Computed values

crystal	case	theory	remark	result
amorphous In-Ga-Zn-O (In:Ga:Zn = 5:1:3)	O atom (bonded to 3 In and 1 Zn at 2.00 to 2.22 Å), defect-free, quenched sample 6	LAK on r²SCAN geometries	such values missed their lab check; a learned potential made the glass	oxygen-17 quadrupolar coupling C_Q 4.24 MHz
m-ZrO2(-111) carrying 2.3 terminal OH/nm², 2.3 bridging OH/nm² and 2.3 H2O/nm²	reaction O-H* + Ti(NMe2)4 → O-Ti(NMe2)3* + HNMe2 (first ligand exchange), 1.33 nm² cell	r²SCAN+rVV10	-	Bader charge of reacting H (TS) 0.56 e; Bader charge of reacting Ti (TS) 2.05 e; Bader charge of reacting N (TS) -1.22 e
Sc–O cleavage reaction Sc(OH)2(H2O)–OSi(OH)3 + HF + H3O⁺ in water (scandium silicate cluster model)	3 further explicit waters, etchant at 1 mol/L, its parts already together, a path on which the metal first binds the new group	ωB97M-V/C-PCM//B3LYP-D4	this method missed its lab check; the change with temperature is unreliable; the metal has fewer neighbors than in many solids, so may react far more easily than its film; the metal may hold too few waters; ωB97M-V's barriers on metals are below measured ones; forms with a further bridge, which can be much lower, were left out	common logarithm of the transition-state theory (TST) rate per bond per second with 1 molar pre-associated etchant at 80 °C 5.3
breaking of the Ga-O bond in [Ga(OH)3-OSi(OH)3]⁻ (a model cluster for gallium silicate) by H3PO4 in aqueous solution	3 further explicit waters, etchant at 1 mol/L, a path on which the metal first binds the new group	ωB97M-V/SMD//B3LYP-D4	this method missed its lab check; includes the metal's uptake of water; the metal may hold too few waters; forms with a further bridge, which can be much lower, were left out	free-energy difference at 25 °C (first intermediate, with the bond intact and a non-water entering group attached to the metal, minus separated reactants) -44.6 kJ mol⁻¹; relative Gibbs energy of the post-reaction complex (25 °C, separated reactants as zero) -29.7 kJ mol⁻¹
amorphous InGaZnO4	In atom (bonded to 5 O; to 6 O without the defect; 2.17 Å from the defect) at an O vacancy with one H 3.5 Å away (charge -1; as H on metal; the missing O was bonded to 3 In and 1 Ga; the metals nearest to the vacant site are In at 1.6 Å, In at 1.8 Å, In at 2.2 Å, Zn at 3.5 Å and Ga at 3.6 Å)	r2SCAN meta-GGA	such values missed their lab check, which had only other elements; a learned potential made the glass; metals trap two of the electrons, and in HSE06 such forms are almost never as stable as charge +1	¹¹⁵In nuclear quadrupole coupling constant (C_Q) -154 MHz; EFG asymmetry parameter η 0.20
protolysis reaction ScCl3(g) + CH3C(O)OH(g) → Sc(CH3C(O)O)Cl2(g) + HCl(g)	-	ωB97X-D3(BJ)	-	r(Sc–O) for the bond formed in the first product 2.07 Å; MBO of the newly formed Sc–O bond in product 1 1.13; Hirshfeld atomic charge of scandium in product 1 0.65 e; H-Cl distance (new bond, second product) 1.28 Å; H-Cl Mayer BO (bond formed, product 2) 0.99
clean NiAl(110)	ordered monolayer of the thiol C6HF5S (R-SH → RS* + ½ H2, R = pentafluorophenyl), 2.89 molecules per nm², 1 per cell	r²SCAN+rVV10 on rev-vdW-DF2 geometries	this kind of calculation missed its lab check; such changes were mostly too negative	overlayer-induced change in work function ΔW -0.08 eV
α-cristobalite SiO2(101) at a hydroxyl coverage of 4.9 nm⁻² (one OH per silanol Si)	reaction Y-O-H* + Ti(OMe)4 → Y-O-Ti(OMe)3* + MeOH (next cycle's ligand exchange; following O-H* + YCp3 → O-Y(C5H5)2* + CpH and then O-Y(C5H5)2* + H2O → O-Y(C5H5)(OH)* + CpH and then O-Y(C5H5)(OH)* + H2O → O-Y(OH)2* + CpH; the grafted Y is bonded to three O and one OH of the surface), 1.63 nm² cell	r²SCAN+rVV10	a surface group had already gained or lost an atom, unlike in the equation; the reference surface relaxed to a lower form; the starting fragment isn't quite the equation's; charges from the smooth valence density	Bader partial charge q of the H reaction center in the transition state 0.64 e; Bader partial charge q of the Ti reaction center in the transition state 2.23 e